DFT results

SiO₂(101) (α-cristobalite, 4.9 Si-H/nm²), reaction Si-H* + HfCl4 → Si-Cl* + HfHCl3, 1.63 nm² cell, gas at 10 Pa by transition-state theory on rev-vdW-DF2//r²SCAN+rVV10 (remark: this method missed its lab check on sticking probabilities) → common logarithm of the net per-site reaction rate in s⁻¹ at 150 °C, competition from other reactions ignored -10.8, common logarithm of the net per-site reaction rate in s⁻¹ at 250 °C, competition from other reactions ignored -8.9, common logarithm of the net per-site reaction rate in s⁻¹ at 350 °C, competition from other reactions ignored -7.5, common logarithm of the net per-site reaction rate in s⁻¹ at 450 °C, competition from other reactions ignored -6.5
OH-terminated amorphous HfO₂ (6.7 OH nm⁻²), reaction [C5H7O2]* + HfCp2Me2 → Me* + [C5H7O2]Hf(C5H5)2Me* (HfCp2Me2 = bis(cyclopentadienyl)dimethylhafnium) at a full inhibitor layer of acetylacetone (enol) (bound by Hacac + OH* → C5H7O2* + H2O; 3.3 per nm²), less one molecule per cell,, 1.19 nm² cell, gas at 10 Pa by transition-state theory on HSE06-D3(BJ)//r²SCAN+rVV10 (remark: not checked against measurements; a product has no bond to the surface, and might desorb; an unconfirmed saddle; one patch of a glass that a learned potential made; the product can fall back, so it assumes a further step that takes 1 s; with estimated vibrations) → common logarithm of the net per-site reaction rate in s⁻¹ at 150 °C, competition from other reactions ignored -14.5, common logarithm of the net per-site reaction rate in s⁻¹ at 250 °C, competition from other reactions ignored -14.7, common logarithm of the net per-site reaction rate in s⁻¹ at 350 °C, competition from other reactions ignored -14.9
amorphous Al2O3 with 7.2 OH per nm², reaction [C5H9O2]* + MoCl5 → Cl* + [C5H9O2]MoCl4* at a full inhibitor layer of pivalic acid (bound by tBuCOOH + OH* → C5H9O2* + H2O; 3.6 per nm²), 1.11 nm² cell, gas at 10 Pa by transition-state theory on rev-vdW-DF2//r²SCAN+rVV10 (remark: not checked against measurements; from a constrained structure, not a true saddle; one patch of a glass that a learned potential made; the final products' energy is unknown; the slab has a lower form; with estimated vibrations) → common logarithm of the net per-site reaction rate in s⁻¹ at 250 °C, competition from other reactions ignored -35.0, common logarithm of the net per-site reaction rate in s⁻¹ at 400 °C, competition from other reactions ignored -27.7, common logarithm of the net per-site reaction rate in s⁻¹ at 550 °C, competition from other reactions ignored -23.1
clean (0001) facet of Ru, reaction [C4H7O]* + Hf(MeCp)2Me(OMe) → Me* + [C4H7O]Hf(MeCp)2(OMe)* (Hf(MeCp)2Me(OMe) = methoxo(methyl)bis(methylcyclopentadienyl)hafnium) at a full inhibitor layer of butanal (bound by butanal → C4H7O* + ½ H2; 3.8 per nm²), less one molecule per cell,, 1.57 nm² cell, gas at 10 Pa by transition-state theory on rev-vdW-DF2//r²SCAN+rVV10 (remark: not checked against measurements; an unconfirmed saddle; the product can fall back, so it assumes a further step that takes 1 s; with estimated vibrations) → common logarithm of the net per-site reaction rate in s⁻¹ at 150 °C, competition from other reactions ignored -2.1, common logarithm of the net per-site reaction rate in s⁻¹ at 250 °C, competition from other reactions ignored -3.6, common logarithm of the net per-site reaction rate in s⁻¹ at 350 °C, competition from other reactions ignored -5.8
bare TiN(100), reaction BuCN → C5H8N* + H* (by C-H scission, on the surface's metal atoms; BuCN = pentanenitrile), 1.16 nm² cell, gas at 10 Pa by transition-state theory on r²SCAN+rVV10 (remark: this method missed its lab check on sticking probabilities; assumes that the H is carried off) → common logarithm of the net per-site reaction rate in s⁻¹ at 150 °C, competition from other reactions ignored -3.2, common logarithm of the net per-site reaction rate in s⁻¹ at 250 °C, competition from other reactions ignored -2.7, common logarithm of the net per-site reaction rate in s⁻¹ at 350 °C, competition from other reactions ignored -2.4, common logarithm of the net per-site reaction rate in s⁻¹ at 450 °C, competition from other reactions ignored -2.1
clean (110) facet of W, reaction nPrCOOH → C4H7O2* + H* (by C-H scission; nPrCOOH = butanoic acid), 1.13 nm² cell, gas at 10 Pa by transition-state theory on rev-vdW-DF2//r²SCAN+rVV10 (remark: this method missed its lab check on sticking probabilities; assumes that the H is carried off; the adsorbed molecule has a nearly broken bond) → common logarithm of the net per-site reaction rate in s⁻¹ at 150 °C, competition from other reactions ignored 4.4, common logarithm of the net per-site reaction rate in s⁻¹ at 250 °C, competition from other reactions ignored 4.4, common logarithm of the net per-site reaction rate in s⁻¹ at 350 °C, competition from other reactions ignored 4.4, common logarithm of the net per-site reaction rate in s⁻¹ at 450 °C, competition from other reactions ignored 4.3
OH-terminated amorphous TiO₂ (4.1 OH nm⁻²), reaction HfCpCl3 → Hf(C5H5)Cl2* + Cl* (HfCpCl3 = trichloro(cyclopentadienyl)hafnium), 1.46 nm² cell, gas at 10 Pa by transition-state theory on rev-vdW-DF2//r²SCAN+rVV10 (remark: this method missed its lab check on sticking probabilities; one patch of a glass that a learned potential made; the product can fall back, so it assumes a further step that takes 1 s; the product is barely a minimum; the saddle may be that of another motion) → common logarithm of the net per-site reaction rate in s⁻¹ at 150 °C, competition from other reactions ignored -3.6, common logarithm of the net per-site reaction rate in s⁻¹ at 250 °C, competition from other reactions ignored -5.2, common logarithm of the net per-site reaction rate in s⁻¹ at 350 °C, competition from other reactions ignored -6.7, common logarithm of the net per-site reaction rate in s⁻¹ at 450 °C, competition from other reactions ignored -7.8
amorphous Si3N4 with 4.3 NH2 and 4.3 NH per nm², reaction N-H* + HfCl4 → N-HfCl3* + HCl at a full inhibitor layer of benzoic acid (bound by PhCOOH + NH2* → C7H5O2* + NH3; 4.3 per nm²), 1.16 nm² cell, gas at 10 Pa by transition-state theory on ωB97M-V//r²SCAN+rVV10 (remark: not checked against measurements; from a constrained structure, not a true saddle; its edge-sharing tetrahedra may be unusually reactive; one patch of a glass that a learned potential made; the final products' energy is unknown; the slab has a lower form; with estimated vibrations) → common logarithm of the net per-site reaction rate in s⁻¹ at 150 °C, competition from other reactions ignored -31.6, common logarithm of the net per-site reaction rate in s⁻¹ at 250 °C, competition from other reactions ignored -26.0, common logarithm of the net per-site reaction rate in s⁻¹ at 350 °C, competition from other reactions ignored -22.1